First-principles data

Within r²SCAN, V2CoPtH (P4/mmm) is found to have a spectral reflectance R(λ) at 450 nm of 63 %, a spectral reflectance R(λ) at 550 nm of 63 %, a spectral reflectance R(λ) at 633 nm of 61 % and a spectral reflectance R(λ) at 650 nm of 61 %.
Within r²SCAN, TaRu3Ga2 (P4/mmm) is found to have a spectral reflectance R(λ) at 450 nm of 51 %, a spectral reflectance R(λ) at 550 nm of 50 %, a spectral reflectance R(λ) at 633 nm of 48 % and a spectral reflectance R(λ) at 650 nm of 48 %.
GdCoSi3 (#107) was studied in r²SCAN, where its spectral reflectance R(λ) at 450 nm equals 53 %, its spectral reflectance R(λ) at 550 nm equals 54 %, its spectral reflectance R(λ) at 633 nm equals 56 % and its spectral reflectance R(λ) at 650 nm equals 57 %.
Within r²SCAN, NiIrGe2 (#26) is found to have a spectral reflectance R(λ) at 450 nm of 48 %, a spectral reflectance R(λ) at 550 nm of 48 %, a spectral reflectance R(λ) at 633 nm of 52 % and a spectral reflectance R(λ) at 650 nm of 52 %.
SrZn4Ga2 (#65) was studied in r²SCAN, where its spectral reflectance R(λ) at 450 nm equals 68 %, its spectral reflectance R(λ) at 550 nm equals 65 %, its spectral reflectance R(λ) at 633 nm equals 57 % and its spectral reflectance R(λ) at 650 nm equals 57 %.
CeY2N3 (#164) was studied in r²SCAN, where its spectral reflectance R(λ) at 450 nm equals 26 %, its spectral reflectance R(λ) at 550 nm equals 24 %, its spectral reflectance R(λ) at 633 nm equals 22 % and its spectral reflectance R(λ) at 650 nm equals 23 %.
Within r²SCAN, HfPdIn (#190) is found to have a spectral reflectance R(λ) at 450 nm of 49 %, a spectral reflectance R(λ) at 550 nm of 57 %, a spectral reflectance R(λ) at 633 nm of 53 % and a spectral reflectance R(λ) at 650 nm of 53 %.
Within r²SCAN, TiNi4P2 (P42/mnm) is found to have a spectral reflectance R(λ) at 450 nm of 46 %, a spectral reflectance R(λ) at 550 nm of 49 %, a spectral reflectance R(λ) at 633 nm of 50 % and a spectral reflectance R(λ) at 650 nm of 51 %.
YbPtSn (#189) was studied in r²SCAN, where its spectral reflectance R(λ) at 450 nm equals 51 %, its spectral reflectance R(λ) at 550 nm equals 43 %, its spectral reflectance R(λ) at 633 nm equals 53 % and its spectral reflectance R(λ) at 650 nm equals 53 %.
Within r²SCAN, La2Pt4GaGe3 (#115) is found to have a spectral reflectance R(λ) at 450 nm of 44 %, a spectral reflectance R(λ) at 550 nm of 41 %, a spectral reflectance R(λ) at 633 nm of 52 % and a spectral reflectance R(λ) at 650 nm of 53 %.
Cr2MnNi9 (#123) was studied in r²SCAN, where its spectral reflectance R(λ) at 450 nm equals 62 %, its spectral reflectance R(λ) at 550 nm equals 66 %, its spectral reflectance R(λ) at 633 nm equals 57 % and its spectral reflectance R(λ) at 650 nm equals 55 %.
YPd14Au (#123) was studied in r²SCAN, where its spectral reflectance R(λ) at 450 nm equals 58 %, its spectral reflectance R(λ) at 550 nm equals 63 %, its spectral reflectance R(λ) at 633 nm equals 67 % and its spectral reflectance R(λ) at 650 nm equals 69 %.